Computed values

SevenNet-l3i5 (machine-learned potential) gives SrZnF₄ (P4/mmm, no. 123) a maximum phonon frequency at Γ (simulation cell) of 411.4 cm^-1.
MACE-MPA-0 (machine-learned potential) gives BaSrZrTiO₆ (Pm, no. 6) (superlattice, 1/1 stacking) a maximum phonon frequency at Γ (simulation cell) of 739.8 cm^-1.
DFT-PBEsol predicts that ordered Al₀.₅Ga₀.₅N (P3m1, no. 156) (superlattice, 1/1 stacking) has a maximum phonon frequency at Γ (simulation cell) of 699.6 cm^-1.
PBE+D3(BJ) predicts that CsNaS (P4/nmm, no. 129) has a maximum phonon frequency at Γ (simulation cell) of 218.8 cm^-1.
PBE+D3(BJ) gives MoSTe (P6₃mc, no. 186) a maximum phonon frequency at Γ (simulation cell) of 413.7 cm^-1.
SevenNet-0 (machine-learned potential) predicts that LiAuPdO₂ (Imm2, no. 44) has a maximum phonon frequency at Γ (simulation cell) of 521.2 cm^-1.
DFT-PBEsol predicts that AlGaPAs (R3m, no. 160) (superlattice, 1/1 stacking) has a maximum phonon frequency at Γ (simulation cell) of 421.5 cm^-1.
DFT (LDA) gives Cd₃HgSeSTe₂ (P3m1, no. 156) (superlattice, 1/1 stacking) a maximum phonon frequency at Γ (simulation cell) of 273.3 cm^-1.
PBE+D3(BJ) predicts that WMoS₂Te₂ (P3m1, no. 156) has a maximum phonon frequency at Γ (simulation cell) of 414.0 cm^-1.
MACE-MPA-0 (machine-learned potential) predicts that LaYH₂O₄ (Pm, no. 6) (superlattice, 1/1 stacking) has a maximum phonon frequency at Γ (simulation cell) of 3683 cm^-1.
PET-OMAD-S (machine-learned potential) gives NaLiTeSe (P3m1) (2 + 2 superlattice) a maximum phonon frequency at Γ (simulation cell) of 242.1 cm^-1.
PET-MAD-S 1.6 (machine-learned potential) gives Cd₂BiCl (P-6m2, no. 187) a maximum phonon frequency at Γ (simulation cell) of 156.4 cm^-1.
SevenNet-0 (machine-learned potential) predicts that Li₂SrTaNbO₇ (I4mm, no. 107) (superlattice, 1/1 stacking) has a maximum phonon frequency at Γ (simulation cell) of 767.1 cm^-1.
SevenNet-l3i5 (machine-learned potential) predicts that SrScSi₄ (I-4m2, no. 119) has a maximum phonon frequency at Γ (simulation cell) of 462.2 cm^-1.
DFT-PBEsol gives KLiTaNbO₆ (R3, no. 146) (superlattice, 1/1 stacking) a maximum phonon frequency at Γ (simulation cell) of 921.2 cm^-1.
MACE-MPA-0+D3(BJ) (machine-learned potential) gives CsLaHf₂O₆ (Amm2, no. 38) a maximum phonon frequency at Γ (simulation cell) of 744.2 cm^-1.
DFT-r2SCAN predicts that Ba₂F₂IBr (P4mm, no. 99) (superlattice, 1/1 stacking) has a maximum phonon frequency at Γ (simulation cell) of 260.1 cm^-1.
SevenNet-0+D3(BJ) (machine-learned potential) gives KLaHfTiO6 (Pm) (1 + 1 superlattice) a maximum phonon frequency at Γ (simulation cell) of 741.1 cm^-1.
MACE-MPA-0 (machine-learned potential) predicts that Mo₂NiAg (Pmm2, no. 25) has a maximum phonon frequency at Γ (simulation cell) of 209.6 cm^-1.
DFT-PBEsol gives ordered Hf₀.₅Ti₀.₅O₂ (Cmmm, no. 65) (superlattice, 1/1 stacking) a maximum phonon frequency at Γ (simulation cell) of 800.0 cm^-1.
DFT-PBE gives anatase HfO₂ a maximum phonon frequency at Γ (simulation cell) of 636.3 cm^-1.
MACE-MPA-0 (machine-learned potential) predicts that ScAlO₃ (Cm, no. 8) has a maximum phonon frequency at Γ (simulation cell) of 709.1 cm^-1.
PET-OMAD-S (machine-learned potential) gives SnGeSeS (Cm, no. 8) (superlattice, 2/2 stacking) a maximum phonon frequency at Γ (simulation cell) of 229.9 cm^-1.
DFT-PBE gives Pd₃CoS₂Te₂ (P3m1, no. 156) a maximum phonon frequency at Γ (simulation cell) of 217.1 cm^-1.